{"formula": "CdBe3S2Se2", "sg": "P3m1, trigonal", "xc": "PET-OMAD-S (machine-learned potential)", "formation energy [eV per atom]": -0.78}
{"formula": "Pb2P2S7", "sg": "C2, monoclinic", "case": "+1% [001] uniaxial strain", "xc": "DFT-PBEsol", "remark": "doubtful", "mean electron effective mass [electron masses]": 1.03}
{"formula": "Nb2Zr2N3", "sg": "I4/mmm, tetragonal", "xc": "DFT-PBE", "volume [Å³ per atom]": 12.9}
{"formula": "wurtzite CdSe", "sg": "P6_3mc, hexagonal", "case": "(0001) biaxial strain, ε = +0.75%", "xc": "SevenNet-0+D3(BJ) (machine-learned potential)", "energy relative to the unstrained cell [meV/atom]": 0.730, "mean in-plane stress, positive in tension [GPa]": 0.534}
{"formula": "W3MoS8", "sg": "Imm2", "case": "-4.5% uniaxial strain along [100]", "xc": "DFT (LDA)", "volume [Å³ per atom]": 16.5}
{"formula": "WO3", "sg": "Pm-3m, cubic", "case": "(110) biaxial strain, ε = -2%", "xc": "PET-OMAD-S (machine-learned potential)", "remark": "without LO-TO splitting", "highest zone-center phonon frequency [cm⁻¹]": 670}
{"formula": "MgZn5O6", "sg": "P-3m1, trigonal", "xc": "rigid-ion Morse (force field)", "volume [Å³ per atom]": 9.1}
{"formula": "CaLa2Cu2O6", "sg": "I4/mmm, tetragonal", "xc": "SevenNet-0 (machine-learned potential)", "remark": "without LO-TO splitting", "highest zone-center phonon frequency [cm⁻¹]": 599}